Within MACE-MPA-0 (machine-learned potential), Ba2BiO6 [Fm-3m] (remark: without LO-TO splitting) is found to have a highest phonon wavenumber at q = 0 (without LO–TO splitting) of 504 cm-1.